With r2SCAN, we obtain for CuPtCd₄ [P4/mmm] (remark: doubtful) an excess enthalpy over a mechanical mixture of Fm-3m PtCd₂ and Fm-3m CuCd₂ of 6.539 meV/atom.